Simulation summary

[DFT-r2SCAN] CaLaPdGa (Amm2): absorption of a small sphere in water (400 to 700 nm) = 28 μm²/μm³, absorption of a small sphere in water (700 to 1350 nm) = 6.1 μm²/μm³
[DFT-r2SCAN] ScHf3Zn4 (Pmmm, #47): absorption of a small sphere in water (400 to 700 nm) = 14 μm²/μm³, absorption of a small sphere in water (700 to 1350 nm) = 3.9 μm²/μm³
[DFT-r2SCAN] TaNbIrPd (Pmmm, #47): absorption of a small sphere in water (400 to 700 nm) = 12 μm²/μm³, absorption of a small sphere in water (700 to 1350 nm) = 4.8 μm²/μm³
[DFT-r2SCAN] CoZn7 (Fm-3m, #225): absorption of a small sphere in water (400 to 700 nm) = 9.6 μm²/μm³, absorption of a small sphere in water (700 to 1350 nm) = 3.8 μm²/μm³
[DFT-r2SCAN] Sc4Co3Pd (P4/mmm, #123): absorption of a small sphere in water (400 to 700 nm) = 15 μm²/μm³, absorption of a small sphere in water (700 to 1350 nm) = 7.4 μm²/μm³
[r²SCAN+rVV10] Li3Ba2HgSb4 (P-4m2, #115): absorption of a small sphere in water (400 to 700 nm) = 12 μm²/μm³, absorption of a small sphere in water (700 to 1350 nm) = 11 μm²/μm³
[DFT-r2SCAN] SrHg2 (Imma, #74): absorption of a small sphere in water (400 to 700 nm) = 26 μm²/μm³, absorption of a small sphere in water (700 to 1350 nm) = 6.5 μm²/μm³
[DFT-r2SCAN] Pt (Im-3m, #229): absorption of a small sphere in water (400 to 700 nm) = 13 μm²/μm³, absorption of a small sphere in water (700 to 1350 nm) = 1.5 μm²/μm³
[DFT-r2SCAN] TiPdPt (Pnma, #62): absorption of a small sphere in water (400 to 700 nm) = 9.6 μm²/μm³, absorption of a small sphere in water (700 to 1350 nm) = 3.8 μm²/μm³
[DFT-r2SCAN] Cu3Au12Al (P4/mmm, #123): absorption of a small sphere in water (400 to 700 nm) = 28 μm²/μm³, absorption of a small sphere in water (700 to 1350 nm) = 1.4 μm²/μm³
[DFT-r2SCAN] Zr6Sn2C (Fm-3m): absorption of a small sphere in water (400 to 700 nm) = 12 μm²/μm³, absorption of a small sphere in water (700 to 1350 nm) = 6.2 μm²/μm³
[DFT-r2SCAN] BaAuAl2 (R3m, #160): absorption of a small sphere in water (400 to 700 nm) = 22 μm²/μm³, absorption of a small sphere in water (700 to 1350 nm) = 8.5 μm²/μm³